DFT results

## Pt2PdAl (P4/mbm)
r2SCAN results
formation energy: -0.70 eV/atom

## L12 ScIr3 (Pm-3m, No. 221)
r2SCAN results
cell volume per atom: 15.0 A^3/atom

## Sr2CdO3 (Imm2)
r2SCAN results
formation energy: -2.38 eV/atom

## TiNbGe2As2 (P4mm, No. 99)
r2SCAN results
mean density of states in a window of roughly ±0.4 eV centred on EF: 0.288 states/eV per atom

## Ag2Cd2In2TeSe5 (P1, No. 1)
HISS+SOC results
computed smallest valence-to-conduction band gap at the same k-point: 1.095 eV
orientationally averaged effective hole mass (harmonic average): 0.257 mₑ

## MgZnPtO4 (Imma)
PBEsol results
cell volume per atom: 11.0 A^3/atom

## AgSbSe (Pmn21, No. 31)
PBEsol results
remark: without LO-TO splitting
highest optical phonon frequency at Γ: 197 cm^-1

## La4Ru4Si3Ge (I4mm)
PBEsol results
formation energy: -0.77 eV/atom